Simulation summary

Formula  Symmetry  Case  Functional  Remark  Result
clean (010) face of orthorhombic NiSi (Pnma, shortest axis b)  -  N atom (bonded to H, C and Si) of intact adsorbed SiH2(NHtBu)2, coverage 0.44 per nm²  r²SCAN ΔSCF on r²SCAN+rVV10 geometries  not checked against measurements; the thin slab distorts; the surface is metastable, as it has a lower form  core-level N 1s binding-energy shift (relative to N bonded to H, C and Si in gaseous SiH2(NHtBu)2, after adding the adsorbate-free surface's work function) -0.24 eV; initial-state part of the N 1s shift (relative to N bonded to H, C and Si in gaseous SiH2(NHtBu)2, after adding the adsorbate-free surface's work function) 1.62 eV; final-state (screening) part of the N 1s shift (relative to N bonded to H, C and Si in gaseous SiH2(NHtBu)2, after adding the adsorbate-free surface's work function) -1.86 eV
hydroxylated rutile SnO$_2$(110) (OH_t 4.7 nm⁻², OH_br 4.7 nm⁻²)  -  N atom (in C4H12N2Sn; bonded to 2 C and Sn; accepting an H bond from O) of the adsorbed product of the step O-H* + O-Sn(NMe2)3* → (O)2Sn(NMe2)2* + HNMe2 (earlier: Sn(NMe2)4 binds at O-H and loses NMe2 as HNMe2), coverage 0.78 per nm²  PBEsol ΔSCF on r²SCAN+rVV10 geometries  not checked against measurements; the product may have lower forms  N 1s BE shift vs. N bonded to 2 C and Sn in Sn(NMe2)4(g) 0.69 eV
polar-oriented GaN with Si$_3$N$_4$ overlayers  -  N atom (bonded to 3 Si at 1.69 to 2.08 Å; 2.3 Å from the defect's centre; 3.1 Å into the amorphous Si3N4 from the interface at the N face (000-1) of GaN) at interstitial H (charge -1; 1.0 Å into the amorphous Si3N4 from the interface at the N face (000-1) of GaN) in a stack  HSE06 ΔSCF  atoms' shifts narrowly missed their lab check; one small model of the interface; includes this model's interface dipole  N 1s XPS chemical shift relative to the average binding energy inside defect-free GaN -1.09 eV
aluminum nitride  -  Hf$_\text{Al}$–N$_\text{i}$ center, charge 0, atom: N with 1 N at 1.49 Å, 2 Al at 1.78 to 1.90 Å and 1 Hf at 2.06 Å, part of the defect  PBEsol ΔSCF on r²SCAN geometries  such values missed their lab check  N 1s core-electron binding energy shift (ΔCEBE) relative to the pristine lattice 0.25 eV
bare monoclinic HfO2(-111)  -  N atom (in C8H24N4Ta; bonded to 2 C and Ta; N-C 1.45 to 1.46 Å, N-Ta 2.02 Å) of the adsorbed product of the step Ta(NMe2)5 → Ta(NMe2)4* + NMe2*, coverage 0.76 per nm²  HSE06 ΔSCF on r²SCAN+rVV10 geometries  not checked against measurements; the product may have lower forms  core-level N 1s binding-energy shift relative to N bonded to 2 C and Ta in gaseous Ta(NMe2)5, a mean over 5 such atoms 0.37 eV
bare (111) surface of cubic bixbyite In$_2$O$_3$  -  N atom (bonded to 2 H and C, and to In of the surface; donating an H bond to O) of intact adsorbed aniline, coverage 0.56 per nm²  HSE06 ΔSCF on r²SCAN+rVV10 geometries  not checked against measurements  N 1s binding energy shift relative to N bonded to 2 H and C in gas-phase aniline 0.17 eV
pristine (0001) facet of β-phase Si$_3$N$_4$  -  N atom (bonded to 2 H and N) of intact adsorbed N2H4, coverage 0.67 per nm²  PBEsol ΔSCF on r²SCAN+rVV10 geometries  not checked against measurements; the surface is metastable, as it has a lower form  N 1s core-level shift with respect to N bound to 2 H and another N in gaseous N$_2$H$_4$ 0.30 eV
Si(100)-(2×1), with one F on each dimer atom  -  N atom (bonded to 2 C and Zr, and to Si of the surface) of intact adsorbed ZrCp(NMe2)3, coverage 0.85 per nm²  r²SCAN ΔSCF on r²SCAN+rVV10 geometries  not checked against measurements; at best metastable, as a reacted form is lower  ΔBE N 1s vs. isolated ZrCp(NMe2)3 molecule (N bonded to 2 C and Zr, 3-atom average) 2.09 eV; initial-state part of the N 1s shift (relative to N bonded to 2 C and Zr in gaseous ZrCp(NMe2)3, a mean over 3 such atoms) 3.52 eV; final-state (screening) part of the N 1s shift (relative to N bonded to 2 C and Zr in gaseous ZrCp(NMe2)3, a mean over 3 such atoms) -1.43 eV
α-cristobalite SiO$_2$(101) surface with 4.9 single silanol groups per nm²  -  N atom (in C4H12NO3Si; bonded to H, C and Si; accepting an H bond from O, donating an H bond to O) of the adsorbed product of the step O-SiH2(NHtBu)* + O3 → O-SiH(NHtBu)(OOOH)* (earlier: SiH2(NHtBu)2 binds at O-H and loses NHtBu as tBuNH2), coverage 0.61 per nm²  r²SCAN ΔSCF on r²SCAN+rVV10 geometries  not checked against measurements; the product may have lower forms  core-level N 1s binding-energy shift (relative to N bonded to H, C and Si in gaseous SiH2(NHtBu)2) 0.64 eV; initial-state part of the N 1s shift (relative to N bonded to H, C and Si in gaseous SiH2(NHtBu)2) 1.36 eV; final-state (screening) part of the N 1s shift (relative to N bonded to H, C and Si in gaseous SiH2(NHtBu)2) -0.72 eV
polar-oriented Al$_{0.25}$Ga$_{0.75}$N with Si$_3$N$_4$ overlayers  -  N atom (bonded to 1 N at 1.53 Å and 2 Si at 1.81 to 1.86 Å; 0.0 Å from the defect's centre; 3.4 Å into the amorphous Si3N4 from the interface at the N face (000-1) of Al0.25Ga0.75N) at an N dangling bond (backed by two Si) (charge +1; 3.4 Å into the amorphous Si3N4 from the interface at the N face (000-1) of Al0.25Ga0.75N) in a stack  HSE06 ΔSCF  atoms' shifts narrowly missed their lab check; one small model of the interface; the defect has rebonded away from its first site; includes this model's interface dipole  N 1s XPS chemical shift relative to the average binding energy inside defect-free Al$_{0.25}$Ga$_{0.75}$N 1.94 eV
bare InP(110)  -  N atom (bonded to 2 C and Hf; one of 2 alike) of intact adsorbed HfCp(NMe2)3, coverage 0.68 per nm²  HSE06 ΔSCF on r²SCAN+rVV10 geometries  not checked against measurements  N 1s CLS referenced to N bonded to 2 C and Hf in free CpHf(NMe2)3, average of 3 like atoms 0.43 eV
Al$_2$SiO$_5$ on (0001)-oriented GaN  -  N atom (bonded to 1 Si at 1.89 Å and 3 Ga at 1.97 to 1.98 Å; bonded to the added Si; 1.6 Å into the GaN from the interface at the Ga face (0001) of GaN) at a Ga dangling bond (backed by three N) with Si in place of the Ga (charge 0; 0.7 Å into the GaN from the interface at the Ga face (0001) of GaN) in a stack  HSE06 ΔSCF  atoms' shifts narrowly missed their lab check; one small model of the interface  N 1s XPS chemical shift relative to the average binding energy inside defect-free GaN 0.10 eV
amorphous Al$_2$O$_3$ bearing 7.2 OH groups per square nanometer  -  N atom (bonded to 2 C and Zr, and to Al of the surface) of intact adsorbed ZrCp(NMe2)3, coverage 0.45 per nm²  PBEsol ΔSCF on r²SCAN+rVV10 geometries  not checked against measurements; one small patch, and a learned potential made the glass; the surface is metastable, as it has a lower form; at best metastable, as a reacted form is lower; a bond of the surface opens  ΔBE N 1s vs. isolated ZrCp(NMe2)3 molecule (N bonded to 2 C and Zr, 3-atom average) 0.70 eV
h-boron nitride  -  Mg$_\text{B}$–Si$_\text{B}$ center, at the measured lattice, charge 0, atom: N with 1 B at 1.39 Å, 1 Si at 1.61 Å and 1 Mg at 1.97 Å, 1.6 Å from the defect  r²SCAN ΔSCF  such values missed their lab check  N 1s core-electron binding energy shift (ΔCEBE) relative to the pristine lattice -2.01 eV; initial-state term of ΔE$_B$(N 1s) (defective minus perfect crystal) -1.83 eV; final-state term of the N 1s CLS (referenced to the defect-free bulk) -0.18 eV
distorted form of the adsorbate-free c-TaN(100) surface  -  N atom (bonded to O, and to Ta of the surface) of intact adsorbed NO, coverage 0.65 per nm²  PBEsol ΔSCF on r²SCAN+rVV10 geometries  not checked against measurements; the thin slab distorts; the surface is metastable, as it has a lower form; the slab is probably too thin, so it may be 0.4 eV off; a bond of the surface opens  E$_B$(N 1s) + Φ(adsorbate-free surface) − E$_B$(N 1s of N bonded to 3 H in gas-phase NH$_3$) -4.25 eV
ZrSiO4  I41/amd  N on O's site next to a vacancy of O, charge -1, atom: N with 1 Si at 1.67 Å and 2 Zr at 2.04 to 2.12 Å, part of the defect  r²SCAN ΔSCF  such values missed their lab check  N 1s core-level shift with respect to N_O in the -1 charge state 0.22 eV; initial-state contribution to the N 1s core-level shift relative to substitutional N on the O site in charge state -1 0.29 eV; final-state contribution to the N 1s core-level shift relative to N on the O site in charge state -1 -0.07 eV
amorphous InGaZnO4 with 6.9 OH per nm²  -  N atom (in C6H18N3Ta; bonded to 2 C and Ta; N-C 1.45 Å, N-Ta 1.99 Å; one of 2 alike) of the adsorbed product of the step O-H* + O-Ta(NMe2)4* → (O)2Ta(NMe2)3* + HNMe2 (earlier: Ta(NMe2)5 binds at O-H and loses NMe2 as HNMe2), coverage 0.86 per nm²  PBEsol ΔSCF on r²SCAN+rVV10 geometries  not checked against measurements; one small patch, and a learned potential made the glass; the surface is metastable, as it has a lower form; the product may have lower forms  core-level N 1s binding-energy shift relative to N bonded to 2 C and Ta in gaseous Ta(NMe2)5, a mean over 5 such atoms 0.36 eV
bare Cu(110)  -  N atom (in NH2; bonded to 2 H, and to 2 Cu of the surface; one of 2 alike) of the adsorbed product of the step N2H4 → NH2* + NH2* (N2H4 dissociates at its N-N bond), coverage 0.93 per nm²  PBEsol ΔSCF on r²SCAN+rVV10 geometries  not checked against measurements; the product may have lower forms  E$_B$(N 1s) + Φ(adsorbate-free surface) − E$_B$(N 1s, N bonded to 2 H and N in N$_2$H$_4$ gas) -3.65 eV
amorphous SiO2 between TiN(001) electrodes with 1.7 more O per nm²  -  N atom (bonded to 1 Si at 1.72 Å and 5 Ti at 2.16 to 2.66 Å; 3.0 Å from the defect's centre; 0.5 Å outside the electrode's outer plane) at an N vacancy (in the electrode's outer plane) in a stack  r²SCAN ΔSCF  atoms' shifts narrowly missed their lab check; one small model of the interface  N 1s CLS vs. the same atom with the defect absent 0.24 eV
Ir(111) slab with a p(2×2) array of O adatoms in threefold fcc positions (¼ monolayer)  -  N atom (in C4H12N2Si; bonded to 2 C and Si) of reacted SiH2(NMe2)2 (split into C4H12N2Si (on Ir and O), H (on O) and H (on Ir)), coverage 0.98 per nm²  PBEsol ΔSCF on r²SCAN+rVV10 geometries  not checked against measurements; other products may be lower  core-level N 1s binding-energy shift (relative to N bonded to 2 C and Si in gaseous SiH2(NMe2)2, after adding the adsorbate-free surface's work function) -0.02 eV
bare TiN(100)  -  N atom (in C4H10N; bonded to 2 C, and to Ti of the surface) of the adsorbed product of the step SiH2(NEt2)2 → SiH2(NEt2)* + NEt2*, coverage 0.86 per nm²  RPBE ΔSCF on r²SCAN+rVV10 geometries  not checked against measurements; the program warned about the relaxation's electronic state; the product may have lower forms; the hole is probably overscreened in this small cell  core-level N 1s binding-energy shift (relative to N bonded to 2 C and Si in gaseous SiH2(NEt2)2, after adding the adsorbate-free surface's work function) -3.05 eV
Al$_2$O$_3$ on (0001)-oriented GaN  -  N atom (bonded to 1 N at 1.26 Å and 2 Ga at 2.01 to 2.11 Å; 1.6 Å from the defect's centre; 4.6 Å into the GaN from the interface at the Ga face (0001) of GaN) at a Ga vacancy (charge +3; 6.1 Å into the GaN from the interface at the Ga face (0001) of GaN) in a stack  HSE06 ΔSCF  atoms' shifts narrowly missed their lab check; one small model of the interface; the glass has partly ordered; atoms move off their sites  N 1s XPS chemical shift relative to the average binding energy inside defect-free GaN 2.85 eV
amorphous HfO2 between TiN(001) electrodes  -  N atom (bonded to 6 Ti at 2.06 to 2.13 Å; 3.5 Å from the defect's centre; 2.1 Å into the electrode from the electrode's outer plane) at interstitial H (3.2 Å into the electrode from the electrode's outer plane) in a stack  PBEsol ΔSCF on r²SCAN geometries  atoms' shifts narrowly missed their lab check; one small model of the interface; the stack has a lower, rebuilt form  N 1s CLS vs. the same atom with the defect absent -0.06 eV; initial-state term of ΔE$_B$(N 1s) relative to the same atom in the defect-free model -0.04 eV; final-state (screening) contribution to the N 1s binding energy shift relative to the same atom in the defect-free structure -0.02 eV
4H-silicon carbide  P6$_3$mc  N$_\text{C}$–N$_\text{C}$ center, 4H polytype, charge 0, on the C site with 4 Si at 1.89 Å and the C site with 4 Si at 1.88 to 1.90 Å, atom: N with 4 Si at 1.82 to 2.02 Å, part of the defect  r²SCAN ΔSCF  such values missed their lab check  N 1s core-level shift with respect to N_C in the +1 charge state -1.01 eV; initial-state contribution to the N 1s core-level shift relative to substitutional N on the C site in charge state +1 -0.84 eV; final-state contribution to the N 1s core-level shift relative to N on the C site in charge state +1 -0.17 eV